First-principles data

Compound & Space group & System & Theory & Remark & Result \\
\hline
amorphous In-Ga oxide (In:Ga = 3:1) & - & O vacancy (charge +1; the missing O was bonded to 4 In; nearest metals In at 2.0 Å, In at 2.2 Å, In at 2.3 Å, In at 3.0 Å and Ga at 3.2 Å) & HSE06 on r2SCAN geometries & not checked against measurements; a learned potential made the glass; it may ionize in a larger cell; this form is never the stable one in HSE06 & standard deviation of the whole ESR pattern from In, Ga and H hyperfine splittings 610.6 mT; standard deviation of the whole ESR pattern from In, Ga and H hyperfine splittings (without the nucleus that adds most) 55.0 mT; participation ratio of the spin (as a share of a cell of about 180 atoms) 0.032 \\
gaseous Ru(CO)4(N2)⁻ & - & doublet, in loosely held pieces, anion of: tetracarbonyl(dinitrogen)ruthenium & ωB97X-D3(BJ) & - & zero-point energy 1.022 eV \\
bare tetragonal W2N(001), of the β-Mo2N type & - & RuO4 adsorbed, simulation cell cross-section 1.46 nm² & r2SCAN+rVV10 & not checked against measurements; the slab has a lower form & molecular adsorption energy (negative if bound) -11.46 eV \\
Al & Fm-3m & in tension along [221], other stresses relaxed & r²SCAN & not checked against measurements & engineering tensile strain at the peak stress 12.5 % \\
polar o-ZrO2 with 18.8% of the cations replaced by Ti & - & fully relaxed, single Zr26Ti6O64 SQS & r2SCAN+rVV10 & not checked against measurements & mean optical permittivity 5.35 \\
bixbyite In2O3 & - & Se dopant on an O site, charge state q = 0 & r²SCAN & - & distance from Se to In (the nearest In) 2.42 Å; stretching force constant between Se and In (the nearest In) 12.0 eV/Å²; distance from Se to In (the 2nd to 3rd nearest In) 2.50 Å; stretching force constant between Se and In (the 2nd to 3rd nearest In) 8.4 eV/Å²; distance from Se to In (the 4th nearest In) 2.58 Å; stretching force constant between Se and In (the 4th nearest In) 6.3 eV/Å² \\
free-standing (001) slab of monoclinic (P21/c) ZrO2 with 6 cation layers & - & O adatoms bound as peroxide, 2 per 27 Å² on each surface & r2SCAN+rVV10 & not checked against measurements; the k-mesh can miss a band edge & ionisation energy (mean of both faces) 7.63 eV; electron affinity (mean of both faces) 4.47 eV; computed band gap (counting any surface states) 3.16 eV \\
ferroelectric o-phase (Pca21) Hf0.5Zr0.5O2 (001) layer between two grounded Ti-terminated TiN (111) contacts & - & 8 cation planes thick, ordered alloy, rock-salt TiN strained to fit the film, abrupt single-domain model, polarization counted from cubic fluorite, with 1 O removed for each outermost cation at its top interface, polarized toward the top interface & HSE06 band edges on the r2SCAN+rVV10 line-up & this method missed its lab check; a band edge is near the Fermi level in r2SCAN+rVV10, so carriers may spill into the film & electron barrier (interface that the polarization points away from) 1.25 eV; electron barrier (interface that the polarization points toward) 0.58 eV; hole barrier (interface that the polarization points away from) 4.49 eV; hole barrier (interface that the polarization points toward) 5.16 eV \\
F-43m phase of InAs with Bi-for-As substitution at 6.25% of the As positions (doping level 1.1×10²¹ cm⁻³) & - & without spin-orbit coupling, r2SCAN+rVV10 cell size and shape kept as before doping, periodically spaced neutral dopants & TASK on r2SCAN geometries & not checked against measurements & band velocity relative to the undoped band's (corrected for the array's band folding, conduction band, at the level that one electron per dopant would reach) 1.01; spectral weight kept by the unfolded band (conduction band, at the level that one electron per dopant would reach) 96 %; share of the band on Bi (conduction band, at the level that one electron per dopant would reach) 2.5 %; share of the band on the replaced atom before doping (conduction band, at the level that one electron per dopant would reach) 3.1 % \\
aqueous Si–N bond cleavage in Si(OH)3-N(SiH3)2 (Si3N4 cluster model) by H2O with the assistance of H3PO4 & - & 3 extra explicit H2O, [etchant] = 1 M, associative pathway & ωB97M-V/SMD//B3LYP-D4 & this method missed its lab check & Gibbs energy of the reactant complex relative to the separated reactants (25 °C) 15.3 kJ/mol; Gibbs energy of the first transition state relative to the separated reactants (Si-O forms, 25 °C) 76.6 kJ/mol; Gibbs energy of the first intermediate relative to the separated reactants (adduct, 25 °C) 52.7 kJ/mol; Gibbs energy of the second intermediate relative to the separated reactants (adduct, 25 °C) 43.1 kJ/mol; Gibbs energy of the product complex relative to the separated reactants (25 °C) -1.3 kJ/mol \\
amorphous In-Ga-Zn oxide (In:Ga:Zn = 1:2:1) & - & O atom (bonded to 1 Ga and 2 Zn at 1.83 to 2.00 Å), defect-free, quenched sample 4 & HSE06 on r2SCAN geometries & such values missed their lab check; a learned potential made the glass & quadrupole coupling C_Q of ¹⁷O 4.19 MHz \\
oxygen vacancy near the a-Al2O3/a-InGa3Zn2O8 interface & - & 1.7 Å into the amorphous InGa3Zn2O8 from interface 2, total charge 0, reaction: the O vacancy + H2 → 2 H on its cations & HSE & one path at one site in one model; an end point may not be fully relaxed; not checked against measurements & energy of the initial state relative to the neutral site alone and H2 in the gas 0.59 eV; energy of the transition state relative to the neutral site alone and H2 in the gas 1.78 eV; energy of the final state relative to the neutral site alone and H2 in the gas 0.48 eV \\
B at a Σ = 7 (321)[-111] symmetric tilt boundary in BCC Mo & - & areal solute density 1/0.93 nm⁻² & r²SCAN & this method missed its lab check & segregation energy from an interstitial site in bulk Mo (negative if bound) (most stable site) -2.86 eV \\
amorphous In-Ga-Zn oxide (In:Ga:Zn = 1:3:2) & - & Ga atom (bonded to 4 O; 2.43 Å from the defect) at interstitial H (charge -1; as a hydroxyl; nearest metals Ga at 2.4 Å, Zn at 2.5 Å, Zn at 2.5 Å, Zn at 2.7 Å and Ga at 2.7 Å) & HSE06 on r2SCAN geometries & such values missed their lab check; a learned potential made the glass; metals trap two of the electrons, and in HSE06 such forms are almost never as stable as charge +1; includes a lasting rearrangement of the glass & quadrupole coupling C_Q of ⁷¹Ga 20.9 MHz \\
Hf5Ge3 & P63/mcm & r2SCAN structure & GGA-PBEsol & - & mean Fermi velocity 4.30 ×10⁵ m/s \\
InGaZnO4 (amorphous, low density, 5.53 g/cm³) & - & 11 O atoms (those within 4 Å of the defect) at interstitial H (charge -1; as H on metal; nearest metals Zn at 1.8 Å, In at 1.9 Å, Ga at 2.6 Å, Zn at 2.7 Å and Ga at 3.4 Å) & r²SCAN & not checked against measurements; a learned potential made the glass; usually not the lowest form at this charge; without the cell's charged background, about 0.2 eV higher per unit of positive charge & mean initial-state O 1s binding-energy shift (relative to the same atoms without the defect) 0.02 eV \\
CH3C(CH2)CH3 on Si-terminated hexagonal MoSi2(10-11) & - & - & rev-vdW-DF2 & this method missed its lab check & adsorption energy (negative if bound) -1.33 eV; formation energy (against CH4(g) and H2(g)) 1.97 eV \\
gas-phase dissociation Co(CO)(NO)(NCMe)⁺ → Co(CO)(NO) + MeCN⁺ & - & NCMe: acetonitrile & ωB97M-V//ωB97X-D3(BJ) & not checked against measurements; spin-contaminated & dissociation energy at 0 K 6.72 eV \\
amorphous In-Zn-O with In:Zn = 1:1 & - & In atom (bonded to 5 O; to 6 O without the defect; 2.38 Å from the defect) at an O vacancy holding one H (charge +1; as H on metal; the missing O was bonded to 4 In; nearest metals In at 2.1 Å, In at 2.1 Å, In at 2.4 Å, In at 2.5 Å and In at 3.6 Å) & r²SCAN & such values missed their lab check, which had only other elements; a learned potential made the glass & quadrupole coupling C_Q of ¹¹⁵In 250 MHz; field-gradient asymmetry η 0.87 \\
CH3CH2CH* → CH3CH2C* + H* on the Al-terminated Al3Ta(110) surface & - & - & rev-vdW-DF2 & not checked against measurements & reaction energy (each species adsorbed separately) 0.55 eV \\
pre-reaction complex of the gas-phase protolysis TiI4 + H2O2 → Ti(OOH)I3 + HI & - & multiplicity = 1 & ωB97X-D3(BJ) & - & Ti-I distance (bond that the reaction breaks) 2.56 Å; Ti-I Mayer bond order (bond that the reaction breaks) 1.15; H-O distance (bond that the reaction breaks) 0.98 Å; H-O Mayer bond order (bond that the reaction breaks) 0.92; Ti-O distance (bond that the reaction forms) 2.29 Å; Ti-O Mayer bond order (bond that the reaction forms) 0.34 \\
reaction Ru(acac)2(CO)2* → Ru(CH3C(O)CHC(CH2)O)(acac)(CO)2* + H* on Ru(0001) precovered with 12.6 Si per nm² & - & 1.59 nm² cell, acac: acetylacetonate & rev-vdW-DF2 & this method missed its lab check on clean surfaces' barriers; the layer has a lower arrangement that the search missed; the barrier may be far too high, as the path may not begin at the reactant's lowest pose; the surface itself rearranges; the layer rearranges into a lower form than its reference; the search may have missed a lower arrangement of the layer; only an estimate, as no saddle converged; it binds differently on the clean surface & energy of the transition state less that on the clean surface, both relative to the gas 2.75 eV \\
Al(Me-amd)(CH3)2 adsorbed on Rh(111) & - & Me-amd: N,N'-dimethylacetamidinate & detailed balance with unit sticking on rev-vdW-DF2 & this method missed its lab check on binding energies; some starts fell apart, so it may be short-lived & log10 of the desorption rate constant in s⁻¹ (200 °C) -4.5; log10 of the desorption rate constant in s⁻¹ (300 °C) 0.0; log10 of the desorption rate constant in s⁻¹ (400 °C) 3.1 \\
dissociative ionization of gaseous AsFBr into AsF + Br⁺ + 2 e⁻ by electron impact & - & - & CCSD(T)//ωB97X-D3(BJ) & not checked against measurements & thermochemical threshold energy at 0 K 14.31 eV \\